First-principles data

* monoclinic Ti2SnPtSe8 (space group P2/m): optB88-vdW near-Fermi-level density of states (DOS, window half-width ≈ 0.4 eV) 0.365 states/eV per atom
* Ta2WVTe8 (space group P3m1): rev-vdW-DF2 (remark: doubtful) total magnetic moment per atom 0.07 μ_B/atom
* orthorhombic Sr3SiO (space group Pnma), shear strain of +6.75% between the [010] and [001] directions: DFT (PBEsol) E(ε) − E(0) 12.25 meV per atom, shear component of the stress tensor 2.297 GPa
* orthorhombic CsCoS2 (space group Immm): DFT (r2SCAN) volume per atom 29.3 A^3/atom